formula; symmetry; system; theory; average volume per atom [Å^3/atom]
cubic Li3TlTe3; Pm-3m, No. 221; under biaxial strain of +1% in the (111) plane; MACE-MPA-0 (machine-learned potential); 32.1
monoclinic ordered Si0.5Ge2.5N4; Cc, No. 9; under biaxial strain of -1.6% in the (001) plane; PET-OMat-S (machine-learned potential); 12.1
rhombohedral Mg2SiGeO6; R3, No. 146; -; MACE-MPA-0 (machine-learned potential); 9.6
tetragonal ordered Si0.5Ge0.25Sn0.25; P-4m2, No. 115; -; GFN1-xTB (tight binding); 24.9